Simulation summary

Task: estimate the DFT (PBEsol) result for LiLuC2O6 [R-3].
Answer: hole effective mass m_h* harmonically averaged over directions 2.155 m0, polycrystalline shear modulus in the Voigt-Reuss-Hill approximation 32.89 GPa, VRH-averaged elastic modulus E 83.56 GPa, elastic modulus C11 138.6 GPa and elastic modulus C12 43.05 GPa

Task: estimate the r²SCAN+D3(BJ) result for SrZnAsI [R-3m].
Answer: hole effective mass m_h* harmonically averaged over directions 0.311 m0

Task: estimate the vdW-DF2 result for YScO2H2 [P-4m2].
Answer: hole effective mass m_h* harmonically averaged over directions 1.794 m0

Q: What does BLYP give for Sr2BiSbO6 [R-3]?
A: The hole effective mass m_h* harmonically averaged over directions is 1.116 m0.

Task: estimate the DFT (r2SCAN) result for Ag2ZnSiS2TeSe [Cm].
Answer: hole effective mass m_h* harmonically averaged over directions 0.586 m0, ω_max(Γ) of the simulation cell 451.8 cm⁻¹ and formation energy referenced to the Fmm2 phases of Ag2ZnSiS2Se2 and Ag2ZnSiS2Te2 -2.653 meV atom⁻¹

Q: What does r²SCAN+D3(BJ) give for KAgZnSeS [P-1]?
A: The hole effective mass m_h* harmonically averaged over directions is 0.616 m0.

Q: What does r²SCAN+SOC give for ordered CdSiP0.5Sb1.5 [C2]?
A: The hole effective mass m_h* harmonically averaged over directions is 0.118 m0.

Task: estimate the SOGGA11 result for ordered Cd0.75Hg0.25S0.25Te0.75 [P3m1].
Answer: hole effective mass m_h* harmonically averaged over directions 0.280 m0, polycrystalline shear modulus in the Voigt-Reuss-Hill approximation 12.51 GPa, VRH-averaged elastic modulus E 32.91 GPa, elastic modulus C11 49.29 GPa and elastic modulus C12 24.13 GPa

Task: estimate the DFT (r2SCAN) result for KRbLaYS4 [P2/m].
Answer: hole effective mass m_h* harmonically averaged over directions 0.718 m0 and ω_max(Γ) of the simulation cell 271.4 cm⁻¹

Task: estimate the mBEEF result for CsLiS [R-3m] (remark: doubtful).
Answer: hole effective mass m_h* harmonically averaged over directions 2.716 m0

Task: estimate the hybrid DFT (HSE06) result for ordered Mg1.25Cd0.75C [P-43m].
Answer: hole effective mass m_h* harmonically averaged over directions 0.474 m0 and ω_max(Γ) of the simulation cell 490.0 cm⁻¹

Q: What does DFT (LDA) give for BaRaZrSnO6 [F-43m] (remark: doubtful)?
A: The hole effective mass m_h* harmonically averaged over directions is 1.204 m0.

Task: estimate the AM05 result for RbAgSi2 [P4/mmm].
Answer: hole effective mass m_h* harmonically averaged over directions 0.619 m0, elastic modulus C11 11.17 GPa, elastic modulus C12 4.66 GPa, elastic modulus C13 -0.38 GPa and elastic modulus C33 139.3 GPa

Q: What does TASK give for ordered Na0.75Li0.25HSe [P1] (remark: doubtful)?
A: The hole effective mass m_h* harmonically averaged over directions is 1.718 m0.

Task: estimate the DFT (r2SCAN) result for Ag2AuTeSe3Br [Cm] (remark: doubtful).
Answer: hole effective mass m_h* harmonically averaged over directions 0.879 m0

Task: estimate the DFT (PBEsol) result for HgIn2PbBr4 [C2/m].
Answer: hole effective mass m_h* harmonically averaged over directions 0.472 m0, polycrystalline shear modulus in the Voigt-Reuss-Hill approximation 8.10 GPa, VRH-averaged elastic modulus E 21.45 GPa, Voigt-Reuss-Hill Poisson ratio ν_VRH 0.325 and longitudinal acoustic velocity (polycrystalline average) 2.214 km/s